Simulation summary

Task: estimate the DFT (PBEsol) result for Cs₂SnCl₅Br (I4mm) (remark: doubtful).
Answer: hole conductivity effective mass (directional harmonic mean) 1.319 m₀

Q: What does DFT (PBEsol) give for NaCsSeO₄ (I-4) (remark: doubtful)?
A: The hole conductivity effective mass (directional harmonic mean) is 6.325 m₀.

Task: estimate the DFT (PBEsol) result for KNaHOCl (Pm) (remark: doubtful).
Answer: hole conductivity effective mass (directional harmonic mean) 2.908 m₀

Q: What does DFT (PBEsol) give for PbGe₃O₈ (Cmmm) (remark: doubtful: the gap is so narrow that the bands may be inverted)?
A: The hole conductivity effective mass (directional harmonic mean) is 1.437 m₀.

Task: estimate the mBEEF result for K₂SnHfTeSe₃ (Pm).
Answer: hole conductivity effective mass (directional harmonic mean) 0.321 m₀ and E_mix (ref. K₂SnHfSe₄ and K₂SnHfTe₄, both P2/m) 8.257 meV per atom

Q: What does optB88-vdW give for BaSrBiTaO6 (R3) (remark: doubtful)?
A: The hole conductivity effective mass (directional harmonic mean) is 0.577 m₀.

Task: estimate the r²SCAN+D3(BJ)-ATM result for Rb₃YCl₆ (R-3) (remark: doubtful).
Answer: hole conductivity effective mass (directional harmonic mean) 4.880 m₀

Q: What does TASK give for ordered Mg₀.₇₅Hg₀.₂₅Se (P-43m)?
A: The hole conductivity effective mass (directional harmonic mean) is 0.537 m₀.

Q: What does AM05 give for Ca₂SrZr₂O₇ (I4/mmm)?
A: The hole conductivity effective mass (directional harmonic mean) is 1.359 m₀.

Task: estimate the DFT (PBEsol) result for ordered Ba₀.₂₅Ca₀.₇₅Se (P4/mmm).
Answer: hole conductivity effective mass (directional harmonic mean) 0.391 m₀, Hill shear modulus 29.14 GPa, Young's modulus E in the Hill approximation 72.55 GPa, C11 83.05 GPa and C12 41.38 GPa

Task: estimate the mBEEF result for Ca₂CdI₆ (P-31m) (remark: doubtful).
Answer: hole conductivity effective mass (directional harmonic mean) 0.975 m₀

Q: What does DFT (PBEsol) give for KTl2InF4 (Pm)?
A: The hole conductivity effective mass (directional harmonic mean) is 1.853 m₀ and the highest phonon frequency at q = 0 for the cell used in the calculation is 279.4 cm^-1.